Calculated properties

When the (110) surface of Ti2CuAl in Pmmm (9.3 Å film) is calculated with PET-OMAD-S (machine-learned potential), the γ$_{surf}$ is 1.79 J m-2.